DFT results

Task: estimate the r2SCAN+rVV10 result for a P4mm BaTiO3(001) slab between two SrO-terminated SrIrO3(001) electrodes held at the same potential (t_FE = 17 cation layers, TiO2-terminated, cubic perovskite SrIrO3 strained to the FE lattice, sharp interfaces, single domain) (remark: the same calculation in HSE06 missed its lab check).
Answer: electron barrier (interface that the polarization points away from) 1.09 eV, electron barrier (interface that the polarization points toward) 0.46 eV, hole barrier (interface that the polarization points away from) 1.12 eV and hole barrier (interface that the polarization points toward) 1.75 eV

Task: estimate the TASK on r2SCAN+rVV10 geometries result for a shorted PbTiO3-based FeCAP (P4mm phase, (001) orientation) with Pt(001) electrodes (17 cation planes thick, ending in PbO, fcc Pt strained to fit the film, abrupt single-domain model) (remark: the same calculation in HSE06 missed its lab check).
Answer: electron barrier (interface that the polarization points away from) 1.60 eV, electron barrier (interface that the polarization points toward) 1.09 eV, hole barrier (interface that the polarization points away from) 0.95 eV and hole barrier (interface that the polarization points toward) 1.46 eV

Task: estimate the HSE06 band edges on the r2SCAN+rVV10 line-up result for a shorted metal-ferroelectric-metal structure of Pca2_1 Hf0.5Zr0.5O2(001) with W(111) as top and bottom electrodes (8 cation layers thick, ordered alloy, bcc W strained to match the film, abrupt interfaces, single domain, polarization referenced to cubic fluorite) (remark: this method missed its lab check; the electrode is strained by up to 6.7%).
Answer: electron barrier (interface that the polarization points away from) 1.99 eV, electron barrier (interface that the polarization points toward) 2.60 eV, hole barrier (interface that the polarization points away from) 3.80 eV and hole barrier (interface that the polarization points toward) 3.19 eV

Task: estimate the HSE06 band edges on the r2SCAN+rVV10 line-up result for a shorted thin-film capacitor of wurtzite-structured GaN(0001) with N-terminated TaN(111) as top and bottom electrodes (thickness 8 cation planes, B1-TaN strained in plane to the ferroelectric, atomically sharp interfaces, monodomain) (remark: this method missed its lab check; an electrode reconstructed; in GaN, electron barriers came out too high and hole barriers too low).
Answer: electron barrier (interface that the polarization points away from) 1.53 eV, electron barrier (interface that the polarization points toward) 1.21 eV, hole barrier (interface that the polarization points away from) 1.73 eV and hole barrier (interface that the polarization points toward) 2.06 eV

Task: estimate the PBEsol with a finer k-mesh on r2SCAN+rVV10 geometries result for FE ZrO2(111) (Pca2_1) between (111)-oriented platinum plates with no voltage across them (6 cation monolayers, single-domain state, abrupt contacts to face-centred cubic Pt strained onto the film, P defined relative to centrosymmetric cubic fluorite) (remark: the same calculation in HSE06 missed its lab check).
Answer: electron barrier (interface that the polarization points away from) 1.98 eV, electron barrier (interface that the polarization points toward) 1.91 eV, hole barrier (interface that the polarization points away from) 1.83 eV and hole barrier (interface that the polarization points toward) 1.90 eV

Task: estimate the spin-polarized r2SCAN+rVV10 on geometries relaxed without spin result for a P4mm BaTiO3(001) slab between two VO2-terminated SrVO3(001) electrodes held at the same potential (t_FE = 17 cation layers, BaO-terminated, cubic perovskite SrVO3 strained to the FE lattice, sharp interfaces, single domain) (remark: the same calculation in HSE06 missed its lab check; carriers spilled into the film in r2SCAN+rVV10, so barriers and fields reflect a pinned band edge, not the interface).
Answer: electron barrier (interface that the polarization points away from) 0.53 eV, electron barrier (interface that the polarization points toward) -0.22 eV, hole barrier (interface that the polarization points away from) 1.69 eV and hole barrier (interface that the polarization points toward) 2.44 eV

Q: What does RPBE on r2SCAN+rVV10 geometries give for a P4mm BaTiO3(001) slab between two RuO2-terminated SrRuO3(001) electrodes held at the same potential (film: 17 cation layers, termination: BaO, biaxial strain: -3%, electrodes: SrRuO3 (cubic perovskite) strained to the film, model: abrupt single-domain) (remark: the same calculation in HSE06 missed its lab check; sensitive to the k-mesh; sensitive to spin; carriers spilled into the film in r2SCAN+rVV10, so barriers and fields reflect a pinned band edge, not the interface)?
A: The electron barrier (interface that the polarization points away from) is 1.06 eV, the electron barrier (interface that the polarization points toward) is -0.24 eV, the hole barrier (interface that the polarization points away from) is 0.90 eV and the hole barrier (interface that the polarization points toward) is 2.20 eV.

Task: estimate the LDA on r2SCAN+rVV10 geometries result for a short-circuited SrNbO3(001)/wurtzite AlN(0001)/SrNbO3(001) capacitor with NbO2-terminated electrodes (ferroelectric thickness 8 cation layers, mismatch strain applied to the cubic perovskite SrNbO3, abrupt junctions, one domain) (remark: the same calculation in HSE06 missed its lab check; the electrode is strained by up to 5.7%; an electrode reconstructed).
Answer: electron barrier (interface that the polarization points away from) 2.20 eV, electron barrier (interface that the polarization points toward) 1.84 eV, hole barrier (interface that the polarization points away from) 2.11 eV and hole barrier (interface that the polarization points toward) 2.47 eV

Task: estimate the PBEsol with a finer k-mesh on r2SCAN+rVV10 geometries result for a zero-bias (short-circuit) FE-Hf0.5Zr0.5O2(001) (Pca2_1) capacitor with two VO2-terminated SrVO3(001) contacts (8 cation planes thick, ordered alloy, cubic perovskite SrVO3 strained to fit the film, abrupt single-domain model, polarization counted from cubic fluorite) (remark: the same calculation in HSE06 missed its lab check; the electrode is strained by up to 6.8%; an electrode reconstructed; sensitive to spin).
Answer: electron barrier (interface that the polarization points away from) 2.32 eV, electron barrier (interface that the polarization points toward) 2.40 eV, hole barrier (interface that the polarization points away from) 1.72 eV and hole barrier (interface that the polarization points toward) 1.65 eV

Q: What does spin-polarized r2SCAN+rVV10 on geometries relaxed without spin give for a shorted capacitor of tetragonal (P42/nmc) Hf0.5Zr0.5O2 (100) between Ti-ended TiN(111) electrodes (8 cation planes thick, ordered alloy, clamped to the polar phase's lattice, pseudocubic indices, fourfold axis in the plane along the polar phase's long axis, rock-salt TiN strained to fit the film, abrupt single-domain model) (remark: the same calculation in HSE06 missed its lab check)?
A: The electron barrier (mean of both interfaces) is 0.57 eV and the hole barrier (mean of both interfaces) is 4.28 eV.

Task: estimate the PBEsol in Quantum ESPRESSO on r2SCAN+rVV10 geometries result for a shorted capacitor of wurtzite Al0.67Sc0.33N (0001) between Zr(0001) electrodes (8 cation planes thick, ordered alloy with zigzag chains of the rarer cation, hcp Zr strained to fit the film, single domain) (remark: the same calculation in HSE06 missed its lab check; an interface reacted; a band edge may be pinned at the Fermi level).
Answer: electron barrier (interface that the polarization points away from) 0.17 eV, electron barrier (interface that the polarization points toward) 0.23 eV, hole barrier (interface that the polarization points away from) 2.59 eV and hole barrier (interface that the polarization points toward) 2.53 eV

Task: estimate the HSE06 band edges on the r2SCAN+rVV10 line-up result for a shorted thin-film capacitor of wurtzite-structured Ga0.67Sc0.33N(0001) with Nb-terminated NbN(111) as top and bottom electrodes (single-domain film of 8 cation layers, zigzag-chain ordering of the minority cation, abrupt interfaces, rocksalt NbN coherently strained to the film) (remark: this method missed its lab check; the electrode is strained by up to 6.2%).
Answer: electron barrier (interface that the polarization points away from) 1.49 eV, electron barrier (interface that the polarization points toward) 1.35 eV, hole barrier (interface that the polarization points away from) 2.84 eV and hole barrier (interface that the polarization points toward) 2.98 eV

Task: estimate the LDA on r2SCAN+rVV10 geometries result for a CoAl(001)/PbTiO3(001)/CoAl(001) capacitor (P4mm film, Co-terminated electrodes) under short-circuit boundary conditions (ferroelectric thickness 17 cation layers, PbO terminal planes, CsCl-structure CoAl contacts strained to match the film, ideally abrupt interfaces, one domain) (remark: the same calculation in HSE06 missed its lab check; sensitive to spin; carriers spilled into the film in r2SCAN+rVV10, so barriers and fields reflect a pinned band edge, not the interface).
Answer: electron barrier (interface that the polarization points away from) 0.53 eV, electron barrier (interface that the polarization points toward) -0.19 eV, hole barrier (interface that the polarization points away from) 1.09 eV and hole barrier (interface that the polarization points toward) 1.81 eV

Q: What does RPBE on r2SCAN+rVV10 geometries give for the MoN/o-ZrO2/MoN stack in short circuit ((001)-oriented Pca2_1 film, N-terminated (0001) electrodes) (monodomain ferroelectric 8 cation layers thick, NiAs-phase MoN strained to be commensurate with it, sharp interfaces, zero of polarization at cubic fluorite) (remark: the same calculation in HSE06 missed its lab check; the electrode is strained by up to 7.6%; an electrode reconstructed)?
A: The electron barrier (interface that the polarization points away from) is 1.47 eV, the electron barrier (interface that the polarization points toward) is 2.84 eV, the hole barrier (interface that the polarization points away from) is 2.49 eV and the hole barrier (interface that the polarization points toward) is 1.12 eV.

Q: What does r2SCAN+rVV10 give for a shorted thin-film capacitor of wurtzite-structured Al0.75Y0.25N(0001) with Ta-terminated TaN(111) as top and bottom electrodes (single-domain film of 8 cation layers, zigzag-chain ordering of the minority cation, abrupt interfaces, rocksalt TaN coherently strained to the film) (remark: the same calculation in HSE06 missed its lab check; the electrode is strained by up to 7.8%; an electrode reconstructed)?
A: The electron barrier (interface that the polarization points away from) is 1.03 eV, the electron barrier (interface that the polarization points toward) is 1.42 eV, the hole barrier (interface that the polarization points away from) is 2.26 eV and the hole barrier (interface that the polarization points toward) is 1.87 eV.

Task: estimate the spin-polarized r2SCAN+rVV10 on geometries relaxed without spin result for a shorted KNbO3-based FeCAP (P4mm phase, (001) orientation) with V(001) electrodes (thickness 17 cation planes, terminated by NbO2, body-centered cubic vanadium strained to match the ferroelectric, abrupt junctions, single-domain state) (remark: the same calculation in HSE06 missed its lab check; the electrode is strained by up to 5.8%; sensitive to spin; carriers spilled into the film in r2SCAN+rVV10, so barriers and fields reflect a pinned band edge, not the interface).
Answer: electron barrier (interface that the polarization points away from) 0.37 eV, electron barrier (interface that the polarization points toward) -0.26 eV, hole barrier (interface that the polarization points away from) 1.61 eV and hole barrier (interface that the polarization points toward) 2.24 eV

Q: What does RPBE on r2SCAN+rVV10 geometries give for the WN/o-HfO2/WN stack in short circuit ((001)-oriented Pca2_1 film, W-terminated (0001) electrodes) (monodomain ferroelectric 8 cation layers thick, NiAs-phase WN strained to be commensurate with it, sharp interfaces, zero of polarization at cubic fluorite) (remark: the same calculation in HSE06 missed its lab check; the electrode is strained by up to 6.7%)?
A: The electron barrier (interface that the polarization points away from) is 1.51 eV, the electron barrier (interface that the polarization points toward) is 1.91 eV, the hole barrier (interface that the polarization points away from) is 3.06 eV and the hole barrier (interface that the polarization points toward) is 2.66 eV.

Q: What does r2SCAN+rVV10 give for wurtzite Al0.67Sc0.33N(0001) sandwiched between short-circuited B-terminated TiB2(0001) electrodes (abrupt-interface single-domain slab with 8 cation planes, minority cations forming ordered zigzag chains, film lattice imposed in plane on AlB2-type TiB2) (remark: the same calculation in HSE06 missed its lab check; the electrode is strained by up to 6.8%; an electrode reconstructed)?
A: The electron barrier (interface that the polarization points away from) is 1.27 eV, the electron barrier (interface that the polarization points toward) is 2.71 eV, the hole barrier (interface that the polarization points away from) is 2.24 eV and the hole barrier (interface that the polarization points toward) is 0.79 eV.

Q: What does HSE06 band edges on the r2SCAN+rVV10 line-up give for a shorted BaTiO3-based FeCAP (P4mm phase, (001) orientation) with Pt(001) electrodes (abrupt interfaces, fcc Pt metal strained to match a single-domain, BaO-terminated film of 17 cation planes, biaxial film strain -2%) (remark: this method missed its lab check)?
A: The electron barrier (interface that the polarization points away from) is 0.83 eV, the electron barrier (interface that the polarization points toward) is 1.30 eV, the hole barrier (interface that the polarization points away from) is 2.58 eV and the hole barrier (interface that the polarization points toward) is 2.11 eV.

Task: estimate the LDA on r2SCAN+rVV10 geometries result for a shorted MIM capacitor with a wurtzite AlN(0001) dielectric and Al(111) electrodes (idealized single-domain stack with sharp interfaces, film of 8 cation planes, its in-plane lattice imposed on cubic close-packed Al) (remark: the same calculation in HSE06 missed its lab check; an electrode reconstructed).
Answer: electron barrier (interface that the polarization points away from) 1.90 eV, electron barrier (interface that the polarization points toward) 1.97 eV, hole barrier (interface that the polarization points away from) 2.42 eV and hole barrier (interface that the polarization points toward) 2.36 eV

Q: What does PBEsol with a finer k-mesh on r2SCAN+rVV10 geometries give for wurtzite Al0.67Sc0.33N(0001) sandwiched between short-circuited Zr-terminated ZrB2(0001) electrodes (abrupt-interface single-domain slab with 8 cation planes, minority cations forming ordered zigzag chains, film lattice imposed in plane on AlB2-type ZrB2) (remark: the same calculation in HSE06 missed its lab check; carriers spilled into the film in r2SCAN+rVV10, so barriers and fields reflect a pinned band edge, not the interface)?
A: The electron barrier (interface that the polarization points away from) is -0.36 eV, the electron barrier (interface that the polarization points toward) is 0.93 eV, the hole barrier (interface that the polarization points away from) is 3.31 eV and the hole barrier (interface that the polarization points toward) is 2.01 eV.

Task: estimate the PBEsol with a finer k-mesh on r2SCAN+rVV10 geometries result for a shorted capacitor of wurtzite Al0.67Sc0.33N (0001) between Nb-ended NbN(111) electrodes (8 cation planes thick, ordered alloy with zigzag chains of the rarer cation, rock-salt NbN strained to fit the film, abrupt single-domain model) (remark: the same calculation in HSE06 missed its lab check; the electrode is strained by up to 5.0%; a band edge may be pinned at the Fermi level).
Answer: electron barrier (interface that the polarization points away from) 0.75 eV, electron barrier (interface that the polarization points toward) 0.18 eV, hole barrier (interface that the polarization points away from) 1.88 eV and hole barrier (interface that the polarization points toward) 2.45 eV

Task: estimate the PBEsol on r2SCAN+rVV10 geometries result for a shorted MIM capacitor with a wurtzite Al0.67Sc0.33N(0001) dielectric and Pt(111) electrodes (8 cation planes thick, ordered alloy with zigzag chains of the rarer cation, at -2% biaxial strain, fcc Pt strained to fit the film, abrupt single-domain model) (remark: the same calculation in HSE06 missed its lab check).
Answer: electron barrier (interface that the polarization points away from) 1.76 eV, electron barrier (interface that the polarization points toward) 2.14 eV, hole barrier (interface that the polarization points away from) 1.33 eV and hole barrier (interface that the polarization points toward) 0.95 eV

Task: estimate the spin-polarized r2SCAN+rVV10 on geometries relaxed without spin result for a shorted capacitor of tetragonal (P4mm) BaTiO3 (001) between Pd(001) electrodes (17 cation planes thick, ending in TiO2, fcc Pd strained to fit the film, abrupt single-domain model) (remark: the same calculation in HSE06 missed its lab check; carriers spilled into the film in r2SCAN+rVV10, so barriers and fields reflect a pinned band edge, not the interface).
Answer: electron barrier (interface that the polarization points away from) 0.39 eV, electron barrier (interface that the polarization points toward) -0.26 eV, hole barrier (interface that the polarization points away from) 1.82 eV and hole barrier (interface that the polarization points toward) 2.47 eV